DFT results

crystal; symmetry; theory; remark; excess enthalpy over a mechanical mixture of Cm ScAl2N3 and Cm InAl2N3 [meV/atom]
scandium indium aluminum nitride ScInAl4N6; Cm; DFT (LDA); doubtful: it includes the strain energy of another functional's geometry; 1.990